Computed values

1. SiO2 on Si(001) (model 2), Si atom (bonded to 2 O at 1.64 Å and 2 Si at 2.43 to 2.44 Å; 0.8 Å into the Si from the interface) in a stack: PBEsol ΔSCF on HSE06 geometries (remark: atoms' shifts narrowly missed their lab check; one small model of the interface; the frozen core made Si's shifts 12% too large in test molecules) Si 2p binding energy shift relative to the average inside the Si layer 1.84 eV, Si 2p binding energy shift without final-state screening, measured from the average line inside the silicon 1.22 eV, Si 2p binding-energy shift due to final-state effects (reference: average line inside the silicon) 0.62 eV
2. SiO<sub>2</sub> (nitrided) on SiC (4H polytype, polar planes), Si atom (bonded to 4 O at 1.58 to 1.80 Å; 3.0 Å from the defect's centre; 3.8 Å into the amorphous SiO2 from the interface at the Si face (0001) of 4H-SiC) at an O vacancy (charge +2; 5.4 Å into the amorphous SiO2 from the interface at the Si face (0001) of 4H-SiC) in a stack: HSE06 ΔSCF (remark: atoms' shifts narrowly missed their lab check; one small model of the interface; atoms move off their sites; the frozen core made Si's shifts 12% too large in test molecules; includes this model's interface dipole) Si 2p core-level shift relative to the mean binding energy inside defect-free 4H-SiC 4.69 eV